Computed values

compound, functional, remark, mass density [g/cc], E [GPa], average cation coordination number, avg. bond length [Å], formation energy [eV per atom]
melt-quenched amorphous In0.32Sn0.28Zn0.2Zr0.2O1.64, r2SCAN+rVV10, a learned potential made the glass, 6.308, 119, 5.69, 2.108, -2.15
melt-quenched amorphous Si0.71La0.29O1.855, r2SCAN+rVV10, a learned potential made the glass, 3.615, 65.2, 4.80, 1.974, -3.21
melt-quenched amorphous Al0.77Hf0.17Sr0.06O1.56, r2SCAN+rVV10, a learned potential made the glass, 4.658, 144, 5.05, 1.938, -3.33
melt-quenched amorphous Ta0.82Hf0.18O2.41, r2SCAN+rVV10, a learned potential made the glass, 7.831, 101, 5.76, 1.987, -3.13